Computed values

RPBE//rev-vdW-DF2 gives adsorbed CH3 on the Si-terminated (112) surface of tetragonal MoSi2 (lateral cell area: 1.24 nm²) (remark: not checked against measurements; the surface itself rearranges) an average binding energy per adsorbate at 6.5 per nm², with negative meaning bound of -1.95 eV, an average binding energy per adsorbate at 8.1 per nm², with negative meaning bound of -1.70 eV, an average binding energy per adsorbate at 9.7 per nm², with negative meaning bound of -1.46 eV, an average binding energy per adsorbate at 10.5 per nm², with negative meaning bound of -1.33 eV and an average binding energy per adsorbate at 12.9 per nm², with negative meaning bound of -0.76 eV.

r2SCAN+rVV10 with HSE06 band edges gives Cr replacing Bi (Cr_Bi) in rhombohedral dibismuth tritelluride in R-3m, #166 (remark: a charge may not be stable; this method missed its lab check) a max. stable charge state q of 0.00 e and a lowest thermodynamically stable charge state of -1 e.

harmonic transition-state theory on optB88-vdW//rev-vdW-DF2 gives the surface reaction CH3CNC(ads) + O(ads) → CH2CNC(ads) + OH(ads) on Ru(0001) (remark: the same calculation in rev-vdW-DF2 missed its lab check on barriers) a log10 of the forward rate coefficient in s⁻¹ per surface site at 200 °C, for unit coverages of the reactants of -1.7, a log10 of the forward rate coefficient in s⁻¹ per surface site at 300 °C, for unit coverages of the reactants of 0.8, a log10 of the forward rate coefficient in s⁻¹ per surface site at 400 °C, for unit coverages of the reactants of 2.5 and a log10 of the reverse rate constant in s⁻¹ at 300 °C, per site at unit coverages of 5.3.

ωB97M-V//ωB97X-D3(BJ) predicts that the gas-phase dissociation AlMe2Ph⁺ → AlMePh + CH3⁺ (remark: not checked against measurements) has a dissociation energy at 0 K of 4.82 eV.